DFT results

At the HISS level, a dangling bond on a twofold-coordinated N atom (two Si neighbors) close to the SiO2/Si3N4 interface (3.7 Å into the amorphous Si3N4 from interface 2) (remark: one site in one model; a metastable level in HSE06; the glass itself may hold the carrier; the defect moves or rebonds away from this site; the same calculation in HSE06 missed its lab check) shows a defect level (+1/0) above EV of a-Si3N4 of 0.78 eV.